- InGaZnO<sub>4</sub> (IGZO) in P2/m, complex of gallium on the zinc site and the oxygen self-interstitial, Ga and Zn ordered in rows, charge -1, on the O site with 2 Ga at 1.89 to 1.90 Å and 2 Zn at 1.99 to 2.34 Å, atom: O with 2 Ga at 1.79 to 1.82 Å and 1 Zn at 1.99 Å, part of the defect: PBEsol ΔSCF on r²SCAN geometries (remark: such values missed their lab check) O 1s XPS chemical shift vs. the mean of all oxygen sites in the defect-free crystal -1.65 eV